Calculated properties

## ordered Cs0.5Rb0.5BrF6 (R-3m)
PET-MAD-S 1.6 (machine-learned potential) results
volume per atom: 17.4 Å3/atom

## ordered Zr0.5Ti0.5O2 (I41md)
r²SCAN results
volume per atom: 11.6 Å3/atom

## YMg2Ge2 (I4/mmm), lanthanum incorporated on the yttrium sublattice, 1-in-5 replacement
GGA-PBEsol results
energy of substitution: -0.50 eV

## Al6Rh2NiCo2Ru (Pmm2)
r²SCAN results
mass density: 7.207 g/cm^3
average distance from each atom to its closest neighbor: 2.499 Å
unit cell dimension a: 2.939 Å
length of lattice vector b: 5.831 Å
length of lattice vector c: 8.676 Å
average nearest-neighbor distance around Ni (CN = 14): 2.702 Å

## SeS3 (P1)
rev-vdW-DF2 results
conduction-band effective mass: 0.31 mₑ

## CuCaAs (I41md), (110) surface, 5.8 Å thick
GGA-PBEsol results
surface energy: 0.87 J/m2

## Tl2SeBr6 (I4/m)
HSE results
calculated widest DOS gap near the Fermi level E_F: 2.478 eV
calculated ε(lowest unoccupied) − ε(highest occupied): 2.478 eV

## Ba3As (R-3m), (11-20) surface, 6.9 Å thick
HSE results
calculated electronic band gap: 0.00 eV